Calculated properties

Crystal  Space group  Method  K0 [GPa]
ordered In0.5Al0.5Sb  P-4m2, #115  PET-OMAD-S (machine-learned potential)  46